- P substituting for Al at the Σ5 (310)[001] symmetric tilt grain boundary in NiAl with the CsCl structure, solute concentration at the boundary of 1 atom/0.78 nm²: DFT (r2SCAN) (remark: not checked against measurements) segregation energy from a substitutional site in bulk NiAl (negative if bound) (most stable site) -0.84 eV
- S substituting for Ni at the coincidence interface of NiAl(110) with Ru(0001), substituting for Ni 1.1 Å from the interface plane, one solute atom per 0.93 nm², matched at 8:15 surface cells, rotated by 30°, Ru strained by -0.2% and -2.2%: DFT (r2SCAN) (remark: not checked against measurements; an idealized interface, with no sites tried inside the Ru) segregation energy from a substitutional site in bulk NiAl (negative if bound) -1.72 eV
- S on the Al site at the coincidence interface between NiAl(110) and O-terminated α-quartz SiO$_2$(0001), solute replacing Al, d = 0.8 Å from the interface plane, solute density 1/1.74 nm⁻², coincidence cell 15:8, twist 30°, ε(SiO$_2$) = 2.9%, 0.8%: DFT (r2SCAN) (remark: not checked against measurements; an idealized interface, with no sites tried inside the SiO2; the partner has distorted; a lower, rearranged form isn't counted; the solute relaxes over 1 Å off that site) segregation energy from a substitutional site in bulk NiAl (negative if bound) -2.74 eV
- Al substituting for Ni at the metastable form of the coincidence interface of NiAl(110) with N-terminated wurtzite AlN(000-1), substituting on the most compressed Ni site, one antisite atom per 0.93 nm², matched at 8:11 surface cells, rotated by 12.4°, AlN strained by 3.7% and -2.7%: DFT (r2SCAN) (remark: not checked against measurements; an idealized interface, with no sites tried inside the AlN; the clean interface may be only metastable) segregation energy from a substitutional site in bulk NiAl (negative if bound) -0.21 eV
- Si substituting for Al at the coincidence interface of NiAl(110) with two sheets of graphene, substituting on the most open Al site, one solute atom per 1.04 nm², matched at 9:20 surface cells, rotated by 30°, graphene strained by 0.8% and -1.2%: r2SCAN+rVV10 (remark: not checked against measurements; an idealized interface, with no sites tried inside the graphene) segregation energy from a substitutional site in bulk NiAl (negative if bound) -0.30 eV
- substitutional P on Ni sites at the NiAl(110)/3C-SiC(111) interface (Si-terminated SiC), on the highest-compression Ni site, 1 solute per 1.16 nm², 10:14 surface-cell ratio, 10.9° in-plane rotation, SiC under 1.4% and -0.6% strain: DFT (r2SCAN) (remark: not checked against measurements; an idealized interface, with no sites tried inside the SiC) segregation energy from a substitutional site in bulk NiAl (negative if bound) -0.07 eV